Computed values

r2SCAN+rVV10 gives a surface Ru atom (bonded to O and 9 Ru, and to Cl of the adsorbate; 1.1 Å below the adsorbate-free surface's top heavy atom; one of 6 alike) beside reacted GaCl3 (split into ClGa (on Ru) and 2 × Cl (on Ru)) on Ru(0001), with a quarter layer of O in hcp hollows (2×2) (coverage 0.99 per nm²) (remark: other products may be lower) a bond length Ru-O of 1.99 Å, a shortest bond length Ru-Ru of 2.59 Å, a longest bond length Ru-Ru of 2.85 Å and a bond length Ru-Cl (to the adsorbate) of 2.49 Å.